## Cs<sub>2</sub>Ac<sub>2</sub>SeS<sub>3</sub> [Pm], uniaxial [100] strain of +0.8%
r2SCAN results
first-shell Ac bond distance (max.): 3.146 Å
mean strain normal to the load axis: -0.218 %